{"formula": "tetragonal Br8 Pm1 Ta1", "sg": "P4/mmm", "xc": "r²SCAN+rVV10", "heat of formation [eV atom⁻¹]": -1.31}
{"formula": "WSi", "sg": "P4/nmm", "case": "(001) surface", "xc": "DFT (r2SCAN)", "work function φ [eV]": 4.21}
{"formula": "tetragonal Fe1 La1 N2", "sg": "I-42d", "xc": "DFT (r2SCAN)", "heat of formation [eV atom⁻¹]": -0.77}
{"formula": "monoclinic Au1 Cs1 K1 Pb3 Rb1 Sn1", "sg": "Pc", "xc": "r²SCAN+rVV10", "net spin moment [μB/atom]": 0.00}
{"formula": "orthorhombic As2 Au2 Ba1 Sr1", "sg": "Pnnm", "case": "start: HSE06", "xc": "G0W0@HSE06 with spin-orbit coupling", "G₀W₀ margin of the topological class [eV]": 0.73, "signed inversion gap at the G0W0 level (negative when bands are inverted) [eV]": -0.81, "persistent inversion energy in the single-shot GW approximation [eV]": -0.73}
{"formula": "monoclinic Al3 Ca2 Mn1 (20-3)", "sg": "C2", "xc": "DFT (r2SCAN)", "E_surf [J m-2]": 1.05}
{"formula": "triclinic B1 Co1 O6 W1", "sg": "P-1", "xc": "r²SCAN+U", "calculated Eg (direct) [eV]": 1.11}
{"formula": "orthorhombic Co1 N4 Ta1 Zn3", "sg": "Pnma", "xc": "DFT (r2SCAN)", "maximum magnetic moment on an individual atom [μB]": 1.71, "net magnetization [T]": 0.00, "ferromagnetic stabilization energy relative to the lowest competing magnetic order [meV per magnetic atom]": -1}